Simulation summary

Ta(NMe2)5 adsorbed on α-cristobalite SiO2(101) with 2.4 OSiMe3 and 2.4 OH per nm², 0.61 intact molecules per nm² / ωB97M-V//r2SCAN+rVV10 (remark: not checked against measurements; one of several forms of this termination) / adsorption energy (negative if bound) -0.82 eV
bare TiN(100), reaction MoCl5 → MoCl5* (between the inhibitors) at a full inhibitor layer of 1-hexyne (bound by BuCCH → C6H9* + ½ H2; 5.6 per nm²), 1.78 nm² cell / optB88-vdW//r2SCAN+rVV10 (remark: not checked against measurements; the inhibitors move aside, over an unknown barrier; the top may be a constrained point on the way into the layer) / transition-state energy (relative to the separated reactants) -0.10 eV
gas-phase reaction Ta(OMe)5 → TaH(OMe)4 + HCHO / CCSD(T)//PBE0-D3(BJ) (remark: not checked against measurements; the saddle lies below the separated products) / activation enthalpy at 298 K (one step) 204.7 kJ/mol
3C polytype of SiC (F-43m) with germanium substituting for 6.25% of the carbon at a dopant density of 3.0×10²¹ cm⁻³, neutral dopants arranged periodically, fixed undoped r2SCAN cell, without spin-orbit interaction / TASK on r2SCAN geometries (remark: not checked against measurements) / shift of the valence band edge on doping (aligned at the host's cores) 0.721 eV / spectral weight kept by the valence band edge 56 % / share of the valence band edge on Ge 24 %
hydroxylated monoclinic ZrO2(-111), with 4.5 bridging OH per nm², Zr atom (in C9H17N2O3Zr; bonded to 2 N and 3 C, and to 2 O of the surface) of the adsorbed product of the step O-Zr(C5H5)(NMe2)2* + O3 → O-Zr(NMe2)2(C5H5O3)* (earlier: ZrCp(NMe2)3 binds at O-H and loses NMe2 as HNMe2), coverage 0.75 per nm² / PBEsol ΔSCF on r2SCAN+rVV10 geometries (remark: not checked against measurements; the product may have lower forms; less sure for a transition metal in a compound) / core-level Zr 3d5/2 binding-energy shift (relative to Zr bonded to 3 N and 5 C in gaseous ZrCp(NMe2)3) -0.13 eV
amorphous InGaZnO4 (cooled at 270 K/ps), O atom (bonded to 2 In, 1 Ga and 1 Zn; to 2 In and 1 Ga without the defect; 2.79 Å from the defect) at an O vacancy holding one H (charge -1; as H on metal; the missing O was bonded to 1 In, 1 Ga and 1 Zn; nearest metals Zn at 1.6 Å, In at 2.0 Å, Ga at 2.5 Å, Zn at 3.1 Å and Zn at 3.5 Å) / LAK on r2SCAN geometries (remark: such values missed their lab check; a learned potential made the glass; it may ionize in a larger cell; metals trap two of the electrons, and in HSE06 such forms are almost never as stable as charge +1; includes a lasting rearrangement of the glass) / quadrupole coupling C_Q of ¹⁷O 3.71 MHz
3-atom Mo cluster adsorbed on F-passivated Si(100)-2×1, one F bonded to every dimer atom, best structure found, including reacted configurations / r2SCAN+rVV10 (remark: this method missed its lab check; an atom lies within the surface; it reacts with the surface, and a lower structure may well be missing) / energy per atom relative to the bulk metal 2.19 eV / binding energy per atom against free atoms (positive if bound) 3.80 eV
polar orthorhombic Hf0.5Zr0.5O2 (space group 29) with cation-site Mg at 9.38% and compensating O vacancies on 4.69% of the O sublattice, mechanically free, single Zr15Hf14Mg3O61 SQS, monodomain, long axis as 1, polarization as 3, sign of P taken from the fluorite reference / r2SCAN+rVV10 (remark: not checked against measurements) / piezoelectric constant d33 -1.9 pm/V / piezoelectric constant d31 3.3 pm/V / piezoelectric constant d32 -3.0 pm/V / piezoelectric constant d15 4.2 pm/V / piezoelectric constant d24 14.9 pm/V / piezoelectric constant d33,f of a clamped film (along c) -2.03 pm/V